Simulation summary

NaYO2 (sodium yttrium oxide) (space group P6_3/mmc, #194), uniaxial strain ε = -2% along [11-20]
functional: PET-OMat-S (machine-learned potential)
energy relative to the unstrained structure: 3.519 meV per atom
applied uniaxial stress (σ > 0 for tension): -3.942 GPa

ramsdellite titanium(IV) oxide (space group Pnma, #62), under 5 GPa pressure
functional: HISS
lowest optical phonon frequency at Γ (imaginary shown as negative): 73.00 cm-1

Cu3BS4 (space group I-42m, #121)
functional: DFT (r2SCAN)
D(E) averaged from about 0.2 eV below to about 0.2 eV above E_F: 0.607 states/eV per atom

ordered Cs0.5Rb0.5Cd0.5Zn0.5F3 (space group F-43m, #216)
functional: GAM
G_H: 28.02 GPa
polycrystalline Young's modulus (Hill): 72.81 GPa
highest zone-center phonon frequency of the computed cell: 440.3 cm-1
energy relative to the composition-weighted average of Rb2CdZnF6 and Cs2CdZnF6 in their Fm-3m forms: 2.577 meV per atom
polycrystalline Poisson's ratio ν (Hill average): 0.299
speed of sound (longitudinal, polycrystalline): 4.431 km s⁻¹

Sc3Au2Pt (space group P4/mmm, #123)
functional: mBEEF
volume per atom: 19 Å³/atom

Mg3ZnN (space group Pm-3m, #221)
functional: DFT (PBEsol)
lowest optical phonon frequency at Γ (imaginary shown as negative): 143.6 cm-1
electron-phonon mass enhancement parameter λ: 0.412
electron MFP at 300 K: 8.889 nm

Rb3BAs2 (space group C2/c), +1.8% shear strain between [001] and [010]
functional: DFT-LDA
energy relative to the unstrained structure: 0.268 meV per atom
stress in shear: 0.150 GPa

AlRhPdZn (space group F-43m, #216)
functional: hybrid DFT (HSE06)
formation energy from the elements: -1.0 eV/atom

HfSnS3Se (space group Pm), on the lattice of TiSnS3Se
functional: r2SCAN+D3(BJ)
remark: without LO-TO splitting
highest Γ-point phonon frequency: 343 cm-1

Nb3C2P (space group P6_3/mmc, #194)
functional: N12
volume per atom: 12 Å³/atom

BaZn3Si (space group I4mm, #107)
functional: MS0
computed E_gap: 0.0 eV

zincblende magnesium telluride, uniaxial strain ε = -1% along [001]
functional: DFT (r2SCAN)
remark: without LO-TO splitting
highest Γ-point phonon frequency: 239 cm-1
measured: unstrained MgTe (phase not stated): zone-centre TO phonon 235 cm⁻¹ (300 K, Raman spectroscopy)

AgAuZnGeSe4 (space group I-4)
functional: hybrid DFT (HSE06)
CBM effective mass: 0.08 m_0

CaGeTe2 (space group R-3m, #166)
functional: SCAN0
computed E_gap: 2.8 eV

ordered In0.25Al0.75As (space group Amm2, #38)
functional: MACE-MPA-0 (machine-learned potential)
volume per atom: 25 Å³/atom

H4GeNCl3 (space group R3, #146), under 1 GPa pressure
functional: vdW-DF2
remark: without LO-TO splitting
highest Γ-point phonon frequency: 3283 cm-1

ordered In0.5Al0.5P0.5Sb0.5 (space group R3m, #160)
functional: DFT (r2SCAN)
remark: without LO-TO splitting
highest Γ-point phonon frequency: 426 cm-1

Rb4ZnAs2 (space group R-3m, #166)
functional: DFT (PBEsol)
remark: doubtful
one-third of the trace of the high-frequency dielectric tensor: 5.139
orientation-averaged phonon thermal conductivity at 300 K: 0.723 W m⁻¹ K⁻¹
κ_L (⊥ c, 300 K): 0.797 W m⁻¹ K⁻¹
c-axis component of the lattice thermal conductivity tensor at 300 K: 0.576 W m⁻¹ K⁻¹
isotropic average of the lattice thermal conductivity tensor at 300 K in the absence of isotopic disorder: 0.725 W m⁻¹ K⁻¹
polarization-averaged long-wavelength refractive index: 2.267

Nb3B4 (space group Immm, #71), -2.4% (100) biaxial strain
functional: DFT (PBEsol)
remark: without LO-TO splitting
highest Γ-point phonon frequency: 839 cm-1

PtAu5 (space group Cmmm, #65)
functional: DFT (r2SCAN)
D(E) averaged from about 0.2 eV below to about 0.2 eV above E_F: 0.289 states/eV per atom

SnCdS2 (space group P3m1, #156), at the lattice parameters of SnHgS2
functional: AM05
remark: doubtful
average electron speed at the Fermi level: 3.514 10⁵ m/s

Pd3Ag (space group C2/m, #12)
functional: DFT (r2SCAN)
D(E) averaged from about 0.4 eV below to about 0.4 eV above E_F: 1.242 states/eV per atom
highest zone-center phonon frequency of the computed cell: 212.9 cm-1

Rh2GaGe (space group Fm-3m, #225)
functional: DFT (r2SCAN)
D(E) averaged from about 0.2 eV below to about 0.2 eV above E_F: 0.885 states/eV per atom
average electron speed at the Fermi level: 2.782 10⁵ m/s

Co3PtN (space group Pm-3m, #221)
functional: MACE-MPA-0 (machine-learned potential)
B_0: 243 GPa

Li2ScGaTe4 (space group I-4, #82)
functional: DFT (PBEsol)
lowest optical phonon frequency at Γ (imaginary shown as negative): 36.55 cm-1
one-third of the trace of the high-frequency dielectric tensor: 6.879
polarization-averaged long-wavelength refractive index: 2.623

Cs2K2OIBr (space group I4mm, #107)
functional: DFT (r2SCAN)
remark: doubtful
m_h* (harmonic average over directions): 2.312 m_0

LuInOSe2 (space group P4/nmm)
functional: DFT (r2SCAN)
volume per atom: 21 Å³/atom

CoAl5 (space group P4/mmm)
functional: DFT (r2SCAN)
theoretical density: 3.716 g/cc
average nearest-neighbor distance: 2.604 Å
lattice constant a: 2.760 Å
lattice parameter c: 11.37 Å
average distance from the Co site to its 12 nearest neighbors: 2.552 Å

Ag2In2GeO6 (space group C2/m)
functional: DFT (PBEsol)
volume per atom: 15 Å³/atom

CoFe7 (space group Fm-3m, #225)
functional: PET-OMat-S (machine-learned potential)
lowest optical phonon frequency at Γ (imaginary shown as negative): 121.5 cm-1

BaGeP2S8 (space group C2/m, #12)
functional: DFT (PBEsol)
average S-site bond length (first coordination sphere): 2.057 Å

BeCuAs (space group R-3m, #166)
functional: TASK
computed direct band gap: 2.094 eV